Computed values

We ran r²SCAN fit to orders, Monte Carlo on rhombohedral Ba₃Ir₂O₉ (#166) (transition: Néel) and found that its T_N from exchange constants fitted to spin-configuration energies is 202 K.

We ran PBE on hexagonal gallium selenide (#187) and found that its theoretical density is 4.29 g/cm^3, its formation energy ΔEcp relative to the most competing phases is -92 meV atom⁻¹ and its E_coh is 3.22 eV atom⁻¹. In experiments on GaSe (hexagonal, P63/mmc), the density is 5.03 g/cm³.

When SiClF3 (R3m) is calculated with r²SCAN+D4, the mean atomic volume is 20.0 Å³/atom.

When triclinic CaSi₂O₂(OH)₆ (#1) is calculated with r²SCAN+rVV10, the E_form is -2.02 eV atom⁻¹.

We ran r²SCAN+rVV10 on monoclinic In₂HfI₆ (#14) and found that its E_form is -0.82 eV atom⁻¹.

We ran r²SCAN+U+rVV10 on monoclinic FeZrCl₆ (#15) and found that its calculated lowest direct bandgap is 2.72 eV.

When PH4Cl3 (P-1) is calculated with r²SCAN+D4, the mean atomic volume is 16.3 Å³/atom.

When monoclinic K₂Pt₃O₈ (#12) is calculated with r²SCAN+rVV10 (remark: the magnetic order is undecided), the magnetic moment per atom is 0.00 μB/atom.

When CeMgF6 (Fm-3m) is calculated with the RPA on the volume (on PBEsol's orbitals), the RPA equilibrium volume is 17.81 Å³/atom.

We ran r²SCAN on tetragonal FeNiBe₄ (#123) and found that its shear modulus G is 119 GPa and its elastic modulus (E) is 282 GPa.

We ran r²SCAN on NaReF6 (Fm-3m) and found that its theoretical density is 3.72 g/cm^3, its formation energy ΔEcp relative to the most competing phases is -28 meV atom⁻¹ and its E_coh is 4.32 eV atom⁻¹.

We ran r²SCAN+rVV10 on rhombohedral La₃Te₂I₂ (#166) and found that its magnetic moment per atom is 0.00 μB/atom.